DFT results

We ran r2SCAN + a Boltzmann size-effect model on L10 PdZn [P4/mmm, tetragonal] ((101)-oriented single crystal, current direction [010], completely diffuse boundary scattering at the surfaces) (remark: not checked against measurements; its bulk resistivity comes from a calculation that missed its lab check) and found that its ρ$_{film}$ (5 nm, 295 K) is 16.0 uOhm cm, its ρ$_{film}$ (10 nm, 295 K) is 11.4 uOhm cm and its ρ$_{film}$ (20 nm, 295 K) is 8.58 uOhm cm.
When Y2Rh3Ge [R-3m] (averaged over orientations, single crystal with fully diffuse surfaces) is calculated with r2SCAN + a Boltzmann size-effect model (remark: not checked against measurements; its bulk resistivity comes from a calculation that missed its lab check), the ρ$_{film}$ (5 nm, 295 K) is 49.3 uOhm cm, the ρ$_{film}$ (10 nm, 295 K) is 40.4 uOhm cm, the ρ$_{film}$ (20 nm, 295 K) is 35.9 uOhm cm and the ρ$_{film}$ (50 nm, 295 K) is 33.4 uOhm cm.
When hexagonal VSi$_2$ ((11-20) single crystal, in-plane transport perpendicular to [0001], fully diffuse surface scattering (p = 0)) is calculated with r2SCAN + a Boltzmann size-effect model (remark: not checked against measurements; its bulk resistivity comes from a calculation that missed its lab check), the ρ$_{film}$ (5 nm, 295 K) is 89.0 uOhm cm, the ρ$_{film}$ (10 nm, 295 K) is 78.6 uOhm cm and the ρ$_{film}$ (20 nm, 295 K) is 73.8 uOhm cm.
When Ag ((110) single crystal, in-plane transport perpendicular to [1-10], fully diffuse surface scattering (p = 0)) is calculated with r2SCAN + a Boltzmann size-effect model, the ρ$_{film}$ (5 nm, 295 K) is 10.8 uOhm cm, the ρ$_{film}$ (10 nm, 295 K) is 6.57 uOhm cm and the ρ$_{film}$ (20 nm, 295 K) is 4.22 uOhm cm.
When Heusler MgNi$_2$In (single-crystalline, specularity parameter p = 0, average over crystal orientations) is calculated with PBEsol + a Boltzmann size-effect model (remark: not checked against measurements; its bulk resistivity comes from a calculation that missed its lab check), the ρ$_{film}$ (5 nm, 295 K) is 13.7 uOhm cm, the ρ$_{film}$ (10 nm, 295 K) is 10.2 uOhm cm, the ρ$_{film}$ (20 nm, 295 K) is 8.18 uOhm cm and the ρ$_{film}$ (50 nm, 295 K) is 6.91 uOhm cm.
We ran r2SCAN + a Boltzmann size-effect model on L10 PtZn [P4/mmm] ((100) top surface, current along [010], single crystal with fully diffuse surfaces) (remark: not checked against measurements; its bulk resistivity comes from a calculation that missed its lab check) and found that its ρ$_{film}$ (5 nm, 295 K) is 20.3 uOhm cm, its ρ$_{film}$ (10 nm, 295 K) is 12.4 uOhm cm and its ρ$_{film}$ (20 nm, 295 K) is 8.03 uOhm cm.
When B19 WIr ((101) single crystal, in-plane transport perpendicular to [010], fully diffuse surface scattering (p = 0)) is calculated with r2SCAN + a Boltzmann size-effect model (remark: not checked against measurements; its bulk resistivity comes from a calculation that missed its lab check), the ρ$_{film}$ (5 nm, 295 K) is 21.5 uOhm cm, the ρ$_{film}$ (10 nm, 295 K) is 16.6 uOhm cm and the ρ$_{film}$ (20 nm, 295 K) is 14.0 uOhm cm.
When cubic Li$_2$AgSn [F-43m, cubic] ((110)-oriented single crystal, current direction [1-10], completely diffuse boundary scattering at the surfaces) is calculated with r2SCAN + a Boltzmann size-effect model (remark: not checked against measurements; its bulk resistivity comes from a calculation that missed its lab check), the ρ$_{film}$ (5 nm, 295 K) is 18.5 uOhm cm, the ρ$_{film}$ (10 nm, 295 K) is 14.1 uOhm cm and the ρ$_{film}$ (20 nm, 295 K) is 11.5 uOhm cm.
When cubic MgCu$_4$In [F-43m, cubic] ((111) single crystal, in-plane transport perpendicular to [10-1], fully diffuse surface scattering (p = 0)) is calculated with r2SCAN + a Boltzmann size-effect model (remark: not checked against measurements; its bulk resistivity comes from a calculation that missed its lab check), the ρ$_{film}$ (5 nm, 295 K) is 15.9 uOhm cm, the ρ$_{film}$ (10 nm, 295 K) is 12.5 uOhm cm and the ρ$_{film}$ (20 nm, 295 K) is 10.7 uOhm cm.
We ran r2SCAN + a Boltzmann size-effect model on orthorhombic MgAlSi [Pnma, orthorhombic] ((111) single crystal, in-plane transport perpendicular to [1-10], fully diffuse surface scattering (p = 0)) (remark: not checked against measurements; its bulk resistivity comes from a calculation that missed its lab check) and found that its ρ$_{film}$ (5 nm, 295 K) is 26.8 uOhm cm, its ρ$_{film}$ (10 nm, 295 K) is 19.1 uOhm cm and its ρ$_{film}$ (20 nm, 295 K) is 15.0 uOhm cm.
We ran PBEsol + a Boltzmann size-effect model on NiCuSb2 [P-3m1] (averaged over orientations, single crystal with fully diffuse surfaces) (remark: not checked against measurements; its bulk resistivity comes from a calculation that missed its lab check) and found that its ρ$_{film}$ (5 nm, 295 K) is 19.9 uOhm cm, its ρ$_{film}$ (10 nm, 295 K) is 14.6 uOhm cm, its ρ$_{film}$ (20 nm, 295 K) is 11.8 uOhm cm and its ρ$_{film}$ (50 nm, 295 K) is 10.0 uOhm cm.
We ran r2SCAN + a Boltzmann size-effect model on MAX-phase Ti$_2$AlN ((10-10) single crystal, in-plane transport perpendicular to [-12-10], fully diffuse surface scattering (p = 0)) (remark: not checked against measurements; its bulk resistivity comes from a calculation that missed its lab check) and found that its ρ$_{film}$ (5 nm, 295 K) is 32.9 uOhm cm, its ρ$_{film}$ (10 nm, 295 K) is 28.8 uOhm cm and its ρ$_{film}$ (20 nm, 295 K) is 26.4 uOhm cm.
We ran r2SCAN + a Boltzmann size-effect model on half-Heusler NiZnSb (single-crystalline, specularity parameter p = 0, average over crystal orientations) (remark: not checked against measurements; its bulk resistivity comes from a calculation that missed its lab check) and found that its ρ$_{film}$ (5 nm, 295 K) is 17.0 uOhm cm, its ρ$_{film}$ (10 nm, 295 K) is 12.5 uOhm cm, its ρ$_{film}$ (20 nm, 295 K) is 10.0 uOhm cm and its ρ$_{film}$ (50 nm, 295 K) is 8.56 uOhm cm.
When B2 ScCu [Pm-3m] ((110) top surface, current in that plane and perpendicular to [001], single crystal with fully diffuse surfaces) is calculated with r2SCAN + a Boltzmann size-effect model (remark: not checked against measurements; its bulk resistivity comes from a calculation that missed its lab check), the ρ$_{film}$ (5 nm, 295 K) is 35.7 uOhm cm, the ρ$_{film}$ (10 nm, 295 K) is 28.7 uOhm cm and the ρ$_{film}$ (20 nm, 295 K) is 25.4 uOhm cm.
We ran r2SCAN + a Boltzmann size-effect model on tetragonal LuPd$_2$Si$_2$ [I4/mmm, tetragonal] ((101)-oriented single crystal, current direction [010], completely diffuse boundary scattering at the surfaces) (remark: not checked against measurements; its bulk resistivity comes from a calculation that missed its lab check) and found that its ρ$_{film}$ (5 nm, 295 K) is 39.4 uOhm cm, its ρ$_{film}$ (10 nm, 295 K) is 30.5 uOhm cm and its ρ$_{film}$ (20 nm, 295 K) is 26.0 uOhm cm.
We ran r2SCAN + a Boltzmann size-effect model on Ir (single-crystalline, specularity parameter p = 0, average over crystal orientations) and found that its ρ$_{film}$ (5 nm, 295 K) is 8.24 uOhm cm, its ρ$_{film}$ (10 nm, 295 K) is 6.45 uOhm cm, its ρ$_{film}$ (20 nm, 295 K) is 5.51 uOhm cm and its ρ$_{film}$ (50 nm, 295 K) is 4.98 uOhm cm.
We ran r2SCAN + a Boltzmann size-effect model on hexagonal CaPd$_5$ [P6/mmm, hexagonal] ((11-20) single crystal, in-plane transport perpendicular to [0001], fully diffuse surface scattering (p = 0)) (remark: not checked against measurements; its bulk resistivity comes from a calculation that missed its lab check) and found that its ρ$_{film}$ (5 nm, 295 K) is 34.8 uOhm cm, its ρ$_{film}$ (10 nm, 295 K) is 28.3 uOhm cm and its ρ$_{film}$ (20 nm, 295 K) is 25.0 uOhm cm.
We ran r2SCAN + a Boltzmann size-effect model on tetragonal Au$_2$Be [I4/mmm, tetragonal] ((110) single crystal, in-plane transport perpendicular to [1-10], fully diffuse surface scattering (p = 0)) (remark: not checked against measurements; its bulk resistivity comes from a calculation that missed its lab check) and found that its ρ$_{film}$ (5 nm, 295 K) is 14.1 uOhm cm, its ρ$_{film}$ (10 nm, 295 K) is 11.4 uOhm cm and its ρ$_{film}$ (20 nm, 295 K) is 9.82 uOhm cm.
We ran r2SCAN + a Boltzmann size-effect model on Cu3Au-type TiIr$_3$ ((111)-oriented single crystal, current direction [10-1], completely diffuse boundary scattering at the surfaces) (remark: not checked against measurements; its bulk resistivity comes from a calculation that missed its lab check) and found that its ρ$_{film}$ (5 nm, 295 K) is 20.7 uOhm cm, its ρ$_{film}$ (10 nm, 295 K) is 16.7 uOhm cm and its ρ$_{film}$ (20 nm, 295 K) is 14.6 uOhm cm.
We ran r2SCAN + a Boltzmann size-effect model on tetragonal Ni$_2$B [I4/mcm, tetragonal] ((111)-oriented single crystal, current direction [10-1], completely diffuse boundary scattering at the surfaces) (remark: not checked against measurements; its bulk resistivity comes from a calculation that missed its lab check) and found that its ρ$_{film}$ (5 nm, 295 K) is 16.7 uOhm cm, its ρ$_{film}$ (10 nm, 295 K) is 12.4 uOhm cm and its ρ$_{film}$ (20 nm, 295 K) is 10.2 uOhm cm.
We ran r2SCAN + a Boltzmann size-effect model on YPd2Si2 [I4/mmm] ((101) top surface, current along [010], single crystal with fully diffuse surfaces) (remark: not checked against measurements; its bulk resistivity comes from a calculation that missed its lab check) and found that its ρ$_{film}$ (5 nm, 295 K) is 38.0 uOhm cm, its ρ$_{film}$ (10 nm, 295 K) is 29.1 uOhm cm and its ρ$_{film}$ (20 nm, 295 K) is 24.5 uOhm cm.
When tetragonal Pt$_2$Si ((110)-oriented single crystal, current direction [1-11], completely diffuse boundary scattering at the surfaces) is calculated with r2SCAN + a Boltzmann size-effect model (remark: not checked against measurements; its bulk resistivity comes from a calculation that missed its lab check), the ρ$_{film}$ (5 nm, 295 K) is 18.6 uOhm cm, the ρ$_{film}$ (10 nm, 295 K) is 11.7 uOhm cm and the ρ$_{film}$ (20 nm, 295 K) is 7.86 uOhm cm.
When Heusler Ni$_2$HfAl (single-crystalline, specularity parameter p = 0, average over crystal orientations) is calculated with PBEsol + a Boltzmann size-effect model (remark: not checked against measurements; its bulk resistivity comes from a calculation that missed its lab check), the ρ$_{film}$ (5 nm, 295 K) is 46.0 uOhm cm, the ρ$_{film}$ (10 nm, 295 K) is 40.5 uOhm cm, the ρ$_{film}$ (20 nm, 295 K) is 38.0 uOhm cm and the ρ$_{film}$ (50 nm, 295 K) is 36.5 uOhm cm.
We ran RPBE + a Boltzmann size-effect model on AuCu3-type MgPd$_3$ (single-crystalline, specularity parameter p = 0, average over crystal orientations) (remark: not checked against measurements; its bulk resistivity comes from a calculation that missed its lab check) and found that its ρ$_{film}$ (5 nm, 295 K) is 19.2 uOhm cm, its ρ$_{film}$ (10 nm, 295 K) is 14.6 uOhm cm, its ρ$_{film}$ (20 nm, 295 K) is 12.0 uOhm cm and its ρ$_{film}$ (50 nm, 295 K) is 10.4 uOhm cm.
We ran r2SCAN + a Boltzmann size-effect model on B19 MoIr [Pmma] ((100) top surface, current in that plane and perpendicular to [010], single crystal with fully diffuse surfaces) (remark: not checked against measurements; its bulk resistivity comes from a calculation that missed its lab check; the phonons aren't converged) and found that its ρ$_{film}$ (5 nm, 295 K) is 19.5 uOhm cm, its ρ$_{film}$ (10 nm, 295 K) is 15.4 uOhm cm and its ρ$_{film}$ (20 nm, 295 K) is 13.3 uOhm cm.
When hcp Pb [P63/mmc] ((10-11) top surface, current along [-12-10], single crystal with fully diffuse surfaces) is calculated with r2SCAN + a Boltzmann size-effect model (remark: the phonons aren't converged; the lattice has imaginary phonons at 295 K in one or more functionals), the ρ$_{film}$ (5 nm, 295 K) is 37.3 uOhm cm, the ρ$_{film}$ (10 nm, 295 K) is 32.2 uOhm cm and the ρ$_{film}$ (20 nm, 295 K) is 29.7 uOhm cm.
We ran r2SCAN + a Boltzmann size-effect model on B2 MgAg [Pm-3m] ((111) top surface, current along [10-1], single crystal with fully diffuse surfaces) (remark: not checked against measurements; its bulk resistivity comes from a calculation that missed its lab check) and found that its ρ$_{film}$ (5 nm, 295 K) is 14.2 uOhm cm, its ρ$_{film}$ (10 nm, 295 K) is 9.13 uOhm cm and its ρ$_{film}$ (20 nm, 295 K) is 6.37 uOhm cm.
When MnP-type RhSi ((110) single crystal, in-plane transport perpendicular to [1-10], fully diffuse surface scattering (p = 0)) is calculated with r2SCAN + a Boltzmann size-effect model (remark: not checked against measurements; its bulk resistivity comes from a calculation that missed its lab check), the ρ$_{film}$ (5 nm, 295 K) is 100 uOhm cm, the ρ$_{film}$ (10 nm, 295 K) is 84.3 uOhm cm and the ρ$_{film}$ (20 nm, 295 K) is 76.0 uOhm cm.
We ran r2SCAN + a Boltzmann size-effect model on Ni2ScAl [Fm-3m] ((110) top surface, current in that plane and perpendicular to [1-10], single crystal with fully diffuse surfaces) (remark: not checked against measurements; its bulk resistivity comes from a calculation that missed its lab check) and found that its ρ$_{film}$ (5 nm, 295 K) is 17.3 uOhm cm, its ρ$_{film}$ (10 nm, 295 K) is 15.5 uOhm cm and its ρ$_{film}$ (20 nm, 295 K) is 14.5 uOhm cm.
We ran r2SCAN + a Boltzmann size-effect model on Rh [Fm-3m] ((110) top surface, current in that plane and perpendicular to [1-10], single crystal with fully diffuse surfaces) and found that its ρ$_{film}$ (5 nm, 295 K) is 8.61 uOhm cm, its ρ$_{film}$ (10 nm, 295 K) is 6.48 uOhm cm and its ρ$_{film}$ (20 nm, 295 K) is 5.42 uOhm cm.
We ran r2SCAN + a Boltzmann size-effect model on half-Heusler MgNiBi [F-43m, cubic] (single-crystalline, specularity parameter p = 0, average over crystal orientations) (remark: not checked against measurements; its bulk resistivity comes from a calculation that missed its lab check) and found that its ρ$_{film}$ (5 nm, 295 K) is 20.5 uOhm cm, its ρ$_{film}$ (10 nm, 295 K) is 15.3 uOhm cm, its ρ$_{film}$ (20 nm, 295 K) is 12.6 uOhm cm and its ρ$_{film}$ (50 nm, 295 K) is 10.9 uOhm cm.
We ran r2SCAN + a Boltzmann size-effect model on epsilon-NiIn (single-crystalline, specularity parameter p = 0, average over crystal orientations) (remark: not checked against measurements; its bulk resistivity comes from a calculation that missed its lab check) and found that its ρ$_{film}$ (5 nm, 295 K) is 44.6 uOhm cm, its ρ$_{film}$ (10 nm, 295 K) is 31.5 uOhm cm, its ρ$_{film}$ (20 nm, 295 K) is 24.2 uOhm cm and its ρ$_{film}$ (50 nm, 295 K) is 19.4 uOhm cm.